DFT results

Compound & Case & Theory & Remark & Result \\
\hline
bare AlN(10-10) & band of the antisymmetric Al-N stretch of N bonded to three Al and Hf (the 2nd highest in wavenumber of 3 such; one mode per cell) at the reacting site after the step Hf(NMe2)4 → Hf(NMe2)3* + NMe2*, 0.9 nm² cell & rev-vdW-DF2 & the product may have lower forms & average interatomic distance in the bonds that stretch 1.898 angstrom \\
InGaZnO₄ (amorphous, surface OH: 6.9 nm⁻²) & band of the antisymmetric W-O stretch of O bonded to Ga and W (mixed with the Ga-O stretch of O bonded to Ga and W; one mode per cell) at the reacting site after the step O-H* + O-WF5* → (O)2WF4* + HF (earlier: WF6 binds at O-H and loses F as HF), cell area 1.2 nm² & r2SCAN+rVV10 & one small patch, and a learned potential made the glass; the product may have lower forms & average interatomic distance in the bonds that stretch 1.815 angstrom; longitudinal Cartesian force constant between the bonded atoms 27.0 eV/Å²; relative contribution of the named vibration to the band 76 % \\
bare Mo(110) & band of the C-H stretch of CH2 bonded to two Mo and O (the lower in wavenumber of 2 such; one mode per cell) at the reacting site after the step OMe* → H2C=O* + H* (earlier: OMe is adsorbed alone), 1.1 nm² cell & rev-vdW-DF2 & the product may have lower forms & average interatomic distance in the bonds that stretch 1.154 angstrom \\
clean Ge(001)-2×1 & band of the Ge-H stretch of GeH bonded to B and two Ge (one mode per cell) at the reacting site after the step BH3(g) → BH2* + H* (at the two atoms of one dimer (bare Ge and bare Ge)), 2.6 nm² cell & rev-vdW-DF2 & other bonds also changed, which the equation doesn't show; the product may have lower forms & average interatomic distance in the bonds that stretch 1.571 angstrom \\